DFT results

PbHgCdF6 (P-31c) was studied in r2SCAN shifted to the HSE06 gap, where its n∞ equals 1.69, its high-frequency dielectric constant ε∞ equals 2.86, its n(589 nm) equals 1.73, its static electronic birefringence equals 0.033, its birefringence Δn at 589 nm equals 0.033 and its Abbe number (νd) equals 27. Cs₂Hg₃Br₈ (C2/m, monoclinic) was studied in r2SCAN+rVV10 shifted to the HSE06 gap, where its n∞ equals 1.85, its high-frequency dielectric constant ε∞ equals 3.42, its n(589 nm) equals 1.91, its static electronic birefringence equals 0.198, its birefringence Δn at 589 nm equals 0.223 and its Abbe number (νd) equals 18. Within r2SCAN+rVV10 shifted to the HSE06 gap, CdGaSbSe (R3m, rhombohedral) is found to have a n∞ of 3.08, a high-frequency dielectric constant ε∞ of 9.49, a n(589 nm) of 3.43, a static electronic birefringence of 0.144, a birefringence Δn at 589 nm of 0.022 and a direct absorption onset at α = 1 μm⁻¹ of 1.08 eV. Within r2SCAN shifted to the HSE06 gap, FrSbO(OH)4 (P-1) is found to have a n∞ of 1.64, a high-frequency dielectric constant ε∞ of 2.70, a n(589 nm) of 1.66, a static electronic birefringence of 0.019, a birefringence Δn at 589 nm of 0.020 and an Abbe number (νd) of 57. Rb₂SrUTe₄ (P2/m, monoclinic) was studied in r2SCAN+rVV10 shifted to the HSE06 gap, where its n∞ equals 2.30, its high-frequency dielectric constant ε∞ equals 5.27, its n(589 nm) equals 2.54, its static electronic birefringence equals 0.153, its birefringence Δn at 589 nm equals 0.267 and its direct absorption onset at α = 1 μm⁻¹ equals 2.10 eV. Within r2SCAN shifted to the HSE06 gap, MgAlO(PO₄) (P2₁/c, monoclinic) is found to have a n∞ of 1.54, a high-frequency dielectric constant ε∞ of 2.36, a n(589 nm) of 1.55, a static electronic birefringence of 0.004, a birefringence Δn at 589 nm of 0.004 and an Abbe number (νd) of 84. Within r2SCAN+rVV10 shifted to the HSE06 gap, C₁₆H₁₂F₄N₂ (P2₁/c, monoclinic) is found to have a n∞ of 1.79, a high-frequency dielectric constant ε∞ of 3.20, a n(589 nm) of 1.85, a static electronic birefringence of 0.506, a birefringence Δn at 589 nm of 0.593 and an Abbe number (νd) of 17. Within r2SCAN shifted to the HSE06 gap, ZnBe₂Se₃ (Cc, monoclinic) is found to have a n∞ of 2.40, a high-frequency dielectric constant ε∞ of 5.75, a n(589 nm) of 2.49, a static electronic birefringence of 0.018, a birefringence Δn at 589 nm of 0.021 and an Abbe number (νd) of 20. Within r2SCAN+rVV10 shifted to the HSE06 gap, KYCdCl₆ (P3̄1c, trigonal) is found to have a n∞ of 1.69, a high-frequency dielectric constant ε∞ of 2.86, a n(589 nm) of 1.72, a static electronic birefringence of 0.019, a birefringence Δn at 589 nm of 0.021 and an Abbe number (νd) of 40. Within r2SCAN shifted to the HSE06 gap, GdCl2F (C2/c) is found to have a n∞ of 1.75, a high-frequency dielectric constant ε∞ of 3.06, a n(589 nm) of 1.77, a static electronic birefringence of 0.057, a birefringence Δn at 589 nm of 0.060 and an Abbe number (νd) of 58. Rb2SrP2O7 (C2/c) was studied in r2SCAN shifted to the HSE06 gap, where its n∞ equals 1.58, its high-frequency dielectric constant ε∞ equals 2.48, its n(589 nm) equals 1.59, its static electronic birefringence equals 0.024, its birefringence Δn at 589 nm equals 0.025 and its Abbe number (νd) equals 78. NaTl₂AlBr₆ (P3̄m1, trigonal) was studied in r2SCAN+rVV10 shifted to the HSE06 gap, where its n∞ equals 1.94, its high-frequency dielectric constant ε∞ equals 3.76, its n(589 nm) equals 1.99, its static electronic birefringence equals 0.050, its birefringence Δn at 589 nm equals 0.060 and its Abbe number (νd) equals 24. Within r2SCAN shifted to the HSE06 gap, CaSn(AsO₄)₂ (C2/m, monoclinic) is found to have a n∞ of 1.75, a high-frequency dielectric constant ε∞ of 3.07, a n(589 nm) of 1.78, a static electronic birefringence of 0.058, a birefringence Δn at 589 nm of 0.059 and an Abbe number (νd) of 46. Within r2SCAN+rVV10 shifted to the HSE06 gap, InIrBr₆ (C2, monoclinic) is found to have a n∞ of 2.16, a high-frequency dielectric constant ε∞ of 4.67, a n(589 nm) of 2.26, a static electronic birefringence of 0.093, a birefringence Δn at 589 nm of 0.120 and an Abbe number (νd) of 15. C₁₅H₁₀CdO₆ (P2/c, monoclinic) was studied in r2SCAN+rVV10 shifted to the HSE06 gap, where its n∞ equals 1.86, its high-frequency dielectric constant ε∞ equals 3.46, its n(589 nm) equals 1.93, its static electronic birefringence equals 0.440, its birefringence Δn at 589 nm equals 0.523 and its Abbe number (νd) equals 15. BaFe₂(PO₄)₂ (P1, triclinic) was studied in r2SCAN+U shifted to the HSE06 gap, where its n∞ equals 1.77, its high-frequency dielectric constant ε∞ equals 3.15, its n(589 nm) equals 1.80, its static electronic birefringence equals 0.038, its birefringence Δn at 589 nm equals 0.050 and its Abbe number (νd) equals 39. Within r2SCAN+rVV10 shifted to the HSE06 gap, C₈H₂₄AsGaSi₂ (P1̄, triclinic) is found to have a n∞ of 1.72, a high-frequency dielectric constant ε∞ of 2.96, a n(589 nm) of 1.75, a static electronic birefringence of 0.041, a birefringence Δn at 589 nm of 0.048 and an Abbe number (νd) of 31. Mn(N₂H₅)Cl₃·2H₂O (P2₁/c, monoclinic) was studied in r2SCAN+U+rVV10 shifted to the HSE06 gap, where its n∞ equals 1.66, its high-frequency dielectric constant ε∞ equals 2.75, its n(589 nm) equals 1.68, its static electronic birefringence equals 0.015, its birefringence Δn at 589 nm equals 0.016 and its Abbe number (νd) equals 51. Within r2SCAN+rVV10 shifted to the HSE06 gap, NbS₂Cl₂ (C2/m, monoclinic) is found to have a n∞ of 2.43, a high-frequency dielectric constant ε∞ of 5.90, a n(589 nm) of 2.58, a static electronic birefringence of 0.226, a birefringence Δn at 589 nm of 0.331 and a direct absorption onset at α = 1 μm⁻¹ of 2.88 eV. Within r2SCAN shifted to the HSE06 gap, TlAg₂AsO₄ (I4̄2m, tetragonal) is found to have a n∞ of 2.10, a high-frequency dielectric constant ε∞ of 4.41, a n(589 nm) of 2.18, a static electronic birefringence of 0.030, a birefringence Δn at 589 nm of 0.039 and an Abbe number (νd) of 18. Mg₃Hf₂TiN₆ (C2/m, monoclinic) was studied in r2SCAN shifted to the HSE06 gap, where its n∞ equals 2.74, its high-frequency dielectric constant ε∞ equals 7.48, its n(589 nm) equals 2.99, its static electronic birefringence equals 0.277, its birefringence Δn at 589 nm equals 0.372 and its direct absorption onset at α = 1 μm⁻¹ equals 2.71 eV. NaLiMoBr₆ (P3̄1c, trigonal) was studied in r2SCAN+U+rVV10 shifted to the HSE06 gap, where its n∞ equals 2.26, its high-frequency dielectric constant ε∞ equals 5.11, its n(589 nm) equals 1.95, its static electronic birefringence equals 0.109, its birefringence Δn at 589 nm equals 0.066 and its direct absorption onset at α = 1 μm⁻¹ equals 1.23 eV. MnRh2Se4 (Fd-3m) was studied in r2SCAN shifted to the HSE06 gap, where its n∞ equals 3.57, its high-frequency dielectric constant ε∞ equals 12.7, its n(589 nm) equals 4.22, its direct absorption onset at α = 1 μm⁻¹ equals 1.53 eV, its computed absorption edge offset above Eg equals 0.08 eV and its direct absorption onset at α = 10 μm⁻¹ equals 1.77 eV. Within r2SCAN shifted to the HSE06 gap, NaHS₃ (P2₁, monoclinic) is found to have a n∞ of 2.11, a high-frequency dielectric constant ε∞ of 4.45, a n(589 nm) of 2.22, a static electronic birefringence of 0.247, a birefringence Δn at 589 nm of 0.311 and an Abbe number (νd) of 12.